DFT results

* Ba2GeAs2 (P21/c): r²SCAN mean atomic volume 31.8 Å3/atom
* CaLaNiFeO6 (Pc): r²SCAN mean atomic volume 11.0 Å3/atom
* V10Ca3O25 (#1): r2SCAN+U heat of formation -2.60 eV per atom
* ZnMg2Se2S (#36): HSE theoretical lowest direct bandgap 3.56 eV, theoretical band-gap energy (incl. SOC) 3.47 eV
* MnFeGa2 (P4/mmm), (111) surface: r²SCAN E_vac − E_F 4.61 eV
* Cu8Rh (#139): GGA-PBEsol bulk modulus 181 GPa
* Sc5Sb3S (#193): r²SCAN magnetic moment per atom 0.00 μ_B/atom
* K3NaP2O6F2 (P-3m1), (01-11) surface: r²SCAN specific surface energy 0.40 J m-2
* HfSe2S (#11): r²SCAN theoretical VBM–CBM gap 0.74 eV
* AlLa3O6 (#36): HSE theoretical VBM–CBM gap 5.80 eV
* BeOsW (#46): r²SCAN mean atomic volume 12.3 Å3/atom
* In2Bi5O12 (#12): r2SCAN+rVV10 magnetic moment per atom 0.00 μ_B/atom